With r2SCAN, we obtain for the Re_Ga defect in beta-Ga₂O₃ in C2/m (Ga site surrounded by 6 O atoms averaging 2.00 Å away, m_tot(q = +2) = 2 μB, m_tot(q = +1) = 3 μB) (remark: from an extrapolated curve; such barriers missed their lab check, and real ones can be far lower) an Eb,n (classical, CC diagram, q = +2 before capture) of 0.25 eV.
With HSE06, we obtain for Cu_Zn-Vac_O in ZnO (total magnetic moment 1 μB for q = +2 and 0 μB for q = +1) (remark: from an extrapolated curve; such barriers missed their lab check, and real ones can be far lower) a classical activation energy for hole capture at charge +1, from the CC diagram of 0.15 eV.
With HSE06, we obtain for Os on Ge's site in rutile GeO2 in P42/mnm (net spin 2 μB at charge 0 and 1 μB at charge -1) (remark: such barriers missed their lab check, and real ones can be far lower) an Eb,n (classical, CC diagram, q = 0 before capture) of 0.16 eV and a Marcus electron-capture barrier, q = 0 of 0.16 eV.
Calculations on the B_C defect in 4H-SiC (at the k site of C, total magnetic moment 1 μ_B for q = 0 and 0 μ_B for q = -1) with r2SCAN (remark: the carrier changes its orbital on the way; such barriers missed their lab check, and real ones can be far lower) yield an Eb,n (classical, CC diagram, q = 0 before capture) of 2.04 eV.
Calculations on the C_Al defect in AlN (total magnetization (μB): 1 for q = -2, 0 for q = -3, metastable minimum for q = -2) with DD-r2SCAN (remark: one charge is never the lowest (negative U); such barriers missed their lab check, and real ones can be far lower) yield an Eb,n (classical, CC diagram, q = -2 before capture) of 0.02 eV and a Marcus electron-capture barrier, q = -2 of 0.03 eV.
With HSE06, we obtain for the Vac_Hf defect in ordered Hf₀.₅Zr₀.₅O₂ in Pc (total magnetic moment 0 μB for q = 0 and 1 μB for q = -1) (remark: the same atoms are lower as another defect; a lower electronic state was found; the carrier changes its orbital on the way; one vibration describes it poorly; the host also self-traps holes; such barriers missed their lab check, and real ones can be far lower) a classical activation energy for hole capture at charge -1, from the CC diagram of 0.38 eV and a Marcus barrier for hole capture in charge state -1 of 0.21 eV.
Calculations on Ge on Si's site next to Se on Si's site in diamond cubic Si in Fd-3m (net spin 1 μB at charge +1 and 0 μB at charge 0) with HISS (remark: from an extrapolated curve; such barriers missed their lab check, and real ones can be far lower) yield an Eb,n (classical, CC diagram, q = +1 before capture) of 0.70 eV.
With HSE06, we obtain for a vacancy of Al in zinc-blende AlAs in F-43m (net spin 1 μB at charge -2 and 0 μB at charge -3) (remark: from an extrapolated curve; such barriers missed their lab check, and real ones can be far lower) a classical activation energy for hole capture at charge -3, from the CC diagram of 1.48 eV.
Calculations on the O_C defect in diamond (C) (total magnetic moment 0 μB for q = +2 and 1 μB for q = +1) with HISS (remark: the carrier changes its orbital on the way; such barriers missed their lab check, and real ones can be far lower) yield a classical activation energy for hole capture at charge +1, from the CC diagram of 0.00 eV.
Calculations on N on O's site in monoclinic ZrO2 in P21/c (on the O site with 3 Zr neighbours at a mean 2.09 Å, net spin 1 μB at charge +2 and 0 μB at charge +1, in a metastable form at charge +2) with r2SCAN (remark: one charge is never the lowest (negative U); such barriers missed their lab check, and real ones can be far lower) yield an Eb,n (classical, CC diagram, q = +2 before capture) of 0.97 eV and a Marcus electron-capture barrier, q = +2 of 0.90 eV.
Calculations on Re on Ti's site in rutile TiO2 in P42/mnm (net spin 0 μB at charge +3 and 1 μB at charge +2) with HISS (remark: depends on the cell's size; from an extrapolated curve; such barriers missed their lab check, and real ones can be far lower) yield an Eb,n (classical, CC diagram, q = +3 before capture) of 0.25 eV.
Calculations on N_Ge-Sn_Ge in Ge (total magnetic moment 0 μB for q = +1 and 1 μB for q = 0) with r2SCAN (remark: depends on the cell's size; from an extrapolated curve; such barriers missed their lab check, and real ones can be far lower) yield an Eb,n (classical, CC diagram, q = +1 before capture) of 1.52 eV.
With HSE06, we obtain for Be on Ga's site next to Mg on Ga's site in wurtzite GaN in P63mc (net spin 1 μB at charge +1 and 0 μB at charge 0) (remark: one charge is never the lowest (negative U); the spin is unsure; such barriers missed their lab check, and real ones can be far lower) an Eb,n (classical, CC diagram, q = +1 before capture) of 0.75 eV and a classical activation energy for hole capture at charge 0, from the CC diagram of 0.09 eV.
With r2SCAN, we obtain for the Mo_Ti defect in tetragonal SrTiO₃ (total magnetic moment 0 μB for q = +2 and 1 μB for q = +1) (remark: depends on the cell's size; may include a distortion of the host itself; such barriers missed their lab check, and real ones can be far lower) a classical activation energy for hole capture at charge +1, from the CC diagram of 0.46 eV.
With HISS, we obtain for the Taᵢ defect in alpha-Al₂O₃ (total magnetization (μB): 2 for q = -1, 1 for q = -2, metastable minimum for q = -2) (remark: one charge is never the lowest (negative U); the spin is unsure; such barriers missed their lab check, and real ones can be far lower) an Eb,n (classical, CC diagram, q = -1 before capture) of 0.04 eV and a Marcus electron-capture barrier, q = -1 of 0.04 eV.
With r2SCAN, we obtain for the Al_Y defect in cubic Y₂O₃ (Y site surrounded by 6 O atoms averaging 2.28 Å away, m_tot(q = +1) = 1 μB, m_tot(q = 0) = 0 μB) (remark: the host also self-traps holes; from an extrapolated curve; such barriers missed their lab check, and real ones can be far lower) a classical activation energy for hole capture at charge 0, from the CC diagram of 0.08 eV and a Marcus barrier for hole capture in charge state 0 of 0.11 eV.
With HSE06, we obtain for a vanadium-for-boron substitution in cubic BN in F-43m (total magnetic moment 0 μB for q = +2 and 1 μB for q = +1) (remark: such barriers missed their lab check, and real ones can be far lower) a classical activation energy for hole capture at charge +1, from the CC diagram of 0.04 eV and a Marcus barrier for hole capture in charge state +1 of 0.04 eV.
With r2SCAN, we obtain for C on O's site next to a vacancy of O in monoclinic HfO2 in P21/c (on the O site with 3 Hf neighbours at a mean 2.08 Å and the O site with 3 Hf neighbours at a mean 2.08 Å, net spin 1 μB at charge +3 and 0 μB at charge +2, in a metastable form at charge +2) (remark: it has rearranged away from the named sites; one charge is never the lowest (negative U); the host also self-traps holes; such barriers missed their lab check, and real ones can be far lower) a classical activation energy for hole capture at charge +2, from the CC diagram of 0.16 eV and a Marcus barrier for hole capture in charge state +2 of 0.22 eV.
Calculations on Mg_Zn-Fᵢ in monoclinic InGaZnO₄ in P2/m (cation-ordered cell, M = 1 μB at charge 0, M = 0 μB at charge -1) with HISS (remark: the same atoms are lower as another defect; the carrier changes its orbital on the way; such barriers missed their lab check, and real ones can be far lower) yield an Eb,n (classical, CC diagram, q = 0 before capture) of 0.09 eV, a Marcus electron-capture barrier, q = 0 of 0.13 eV and a Marcus barrier for hole capture in charge state -1 of 0.01 eV.
Calculations on the Hᵢ defect in cubic BAs in F-43m (total magnetic moment 0 μB for q = +1 and 1 μB for q = 0) with r2SCAN (remark: from an extrapolated curve; such barriers missed their lab check, and real ones can be far lower) yield an Eb,n (classical, CC diagram, q = +1 before capture) of 0.62 eV.
Calculations on the Vac_O defect in rutile SnO₂ in P4₂/mnm (total magnetic moment 1 μB for q = +1 and 0 μB for q = 0) with HSE06 (remark: from an extrapolated curve; such barriers missed their lab check, and real ones can be far lower) yield an Eb,n (classical, CC diagram, q = +1 before capture) of 0.04 eV, a Marcus electron-capture barrier, q = +1 of 0.06 eV and a Marcus barrier for hole capture in charge state 0 of 0.83 eV.
Calculations on the Pᵢ defect in GaP (total magnetization (μB): 0 for q = +1, 1 for q = 0, metastable minimum for q = 0) with r2SCAN (remark: the carrier changes its orbital on the way; such barriers missed their lab check, and real ones can be far lower) yield a classical activation energy for hole capture at charge 0, from the CC diagram of 0.60 eV.
With HSE06, we obtain for B_Si-Cuᵢ in α-quartz SiO₂ (total magnetic moment 1 μB for q = +1 and 0 μB for q = 0) (remark: from an extrapolated curve; such barriers missed their lab check, and real ones can be far lower) a classical activation energy for hole capture at charge 0, from the CC diagram of 0.63 eV.
Calculations on the Se_O defect in c-In₂O₃ (total magnetization (μB): 1 for q = +3, 0 for q = +2, metastable minimum for q = +3) with HISS (remark: it has rearranged away from the named sites; one charge is never the lowest (negative U); the host also self-traps holes; such barriers missed their lab check, and real ones can be far lower) yield a classical activation energy for hole capture at charge +2, from the CC diagram of 0.07 eV and a Marcus barrier for hole capture in charge state +2 of 0.08 eV.